compound & symmetry & method & remark & K/μ & compressional wave velocity [km s⁻¹] & transverse elastic wave velocity vt [km s⁻¹] & average speed of sound [km s⁻¹] & TD [K] & minimum phonon thermal conductivity [W/(m·K)] \\
\hline
potassium silver tin selenide K3AgSn3Se8 & P4/nbm & r2SCAN+rVV10 & - & 1.79 & 2.92 & 1.65 & 1.84 & 178 & 0.37 \\
hafnium nickel aluminum silicide Hf2Ni4AlSi3 & P-4m2 & r2SCAN meta-GGA & metallic, and in good metals electrons carry most of the heat & 2.86 & 5.59 & 2.73 & 3.07 & 383 & 1.1 \\
Zr6MoSb2 & P-62m & r2SCAN meta-GGA & metallic, and in good metals electrons carry most of the heat & 2.31 & 4.95 & 2.59 & 2.90 & 308 & 0.72 \\
Ir2BaGeB & I4mm & r2SCAN meta-GGA & metallic, and in good metals electrons carry most of the heat & 1.61 & 4.06 & 2.37 & 2.62 & 290 & 0.67 \\